Calculated properties

BaLaZn$_2$Si$_2$ in No. 164 was studied in PBEsol, where its in-plane ρλ product equals 16.91 10⁻¹⁶ Ω m², its out-of-plane (c-axis) ρλ product equals 44.62 10⁻¹⁶ Ω m², its polycrystalline Poisson's ratio ν (Hill average) equals 0.222, its aggregate compressional wave velocity V$_P$ equals 4.745 km/s, its shear sound speed (polycrystalline) equals 2.837 km/s and its elastic Debye temperature θ$_D$ equals 325.2 K.

Within PBEsol, MgLaPdSi$_2$ in No. 119 is found to have an in-plane ρλ product of 21.21 10⁻¹⁶ Ω m², an out-of-plane (c-axis) ρλ product of 24.41 10⁻¹⁶ Ω m², a polycrystalline Poisson's ratio ν (Hill average) of 0.238, an aggregate compressional wave velocity V$_P$ of 5.736 km/s, a shear sound speed (polycrystalline) of 3.364 km/s and an elastic Debye temperature θ$_D$ of 417.6 K.